compound; space group; method; lattice constant a [Å]; lattice parameter b [Å]; c-axis lattice parameter [Å]; density ρ [g/cm3]; average nearest-neighbor distance ⟨d_NN⟩ [Å]; angle between the a and c axes of the conventional cell [degrees]
Li8Ba2Bi3Sb; #6; PBEsol; 8.309; 4.799; 9.170; 5.140; 2.918; 107.6